{"formula": "Sc3As2S", "sg": "Immm", "case": "at 5 GPa", "xc": "HSE", "remark": "without LO-TO splitting", "ω_max(Γ) [cm⁻¹]": 311}
{"formula": "BiGaS3", "sg": "P2_1/m", "xc": "r2SCAN+rVV10+SOC", "hole effective mass (harmonic mean over directions) [m0]": 0.815}
{"formula": "B2NP", "sg": "P-4m2", "case": "+2% uniaxial strain along [001], other dimensions held", "xc": "r2SCAN+D4", "total energy per atom referenced to zero strain [meV per atom]": 5.390, "axial stress under uniaxial loading (tensile positive) [GPa]": 10.32}
{"formula": "InGa3AsP3", "sg": "R3m", "xc": "PET-OMAD-S (machine-learned potential)", "E_f [eV/atom]": -0.31}
{"formula": "InLaO3", "sg": "P2_1/m", "xc": "r²SCAN", "lowest ω_opt(Γ) (< 0 if imaginary) [cm⁻¹]": 84.79}
{"formula": "In2CuSrGe", "sg": "I4mm", "case": "on the lattice of SrAuIn2Ge", "xc": "GGA-PBEsol", "DOS within ~0.2 eV of E_F [states/eV per atom]": 0.243}
{"formula": "Cu2TaW", "sg": "P-6m2", "xc": "TM", "V/N [Å³/atom]": 14.5}
{"formula": "MnSn2", "sg": "I4/mcm", "xc": "GGA-PBEsol", "net spin moment [μB/atom]": 0.68}
{"formula": "PtLaMg", "sg": "P4/nmm", "xc": "HSEsol+SOC", "computed electronic band gap [eV]": 0.00}
{"formula": "Ruddlesden-Popper Ba2ZrO4", "sg": "I4/mmm", "xc": "GGA-PBEsol", "remark": "without LO-TO splitting", "ω_max(Γ) [cm⁻¹]": 531}
{"formula": "ZnCd3SeTe3", "sg": "R3m", "case": "-1.5% biaxial strain in the (10-10) plane", "xc": "r2SCAN+D3(BJ)-ATM", "V/N [Å³/atom]": 31.0}
{"formula": "C3Si4Ge7", "sg": "R3m", "xc": "r²SCAN", "E_f [eV/atom]": 0.46}